Simulation summary

- PbSn (space group R-3m, rhombohedral), +3% biaxial strain parallel to (10-10), zero out-of-plane strain: DFT-LDA average DOS within approximately ±0.2 eV of the Fermi level 0.515 states/eV per atom, average vF 13.50 10⁵ m/s, mean in-plane normal stress in the tension-positive convention 2.720 GPa
- CuTlO2 (space group R-3m, rhombohedral): AM05 (remark: doubtful) average DOS within approximately ±0.2 eV of the Fermi level 0.329 states/eV per atom
- HfPdSi4 (space group F222, orthorhombic), at p = 20 GPa: DFT-LDA average DOS within approximately ±0.2 eV of the Fermi level 0.453 states/eV per atom
- Mo4Re (space group C2/m, monoclinic), biaxially strained by +1% in the (001) plane: DFT (PBE) average DOS within approximately ±0.2 eV of the Fermi level 0.830 states/eV per atom
- PtPdNi2Ge4 (space group Pm), +4.5% shear strain between [100] and [010]: vdW-DF-cx average DOS within approximately ±0.2 eV of the Fermi level 0.349 states/eV per atom
- indium metal (space group Im-3m, cubic): r2SCAN meta-GGA average DOS within approximately ±0.2 eV of the Fermi level 0.460 states/eV per atom, average vF 15.43 10⁵ m/s, elastic constant C11 36.25 GPa, elastic constant C12 42.64 GPa, elastic constant C44 5.82 GPa
- MoSnS4 (space group Cmmm, orthorhombic), at p = 2 GPa: r2SCAN meta-GGA average DOS within approximately ±0.2 eV of the Fermi level 0.471 states/eV per atom
- IrPt3Si4 (space group Pm, monoclinic): DFT (PBE) average DOS within approximately ±0.2 eV of the Fermi level 0.244 states/eV per atom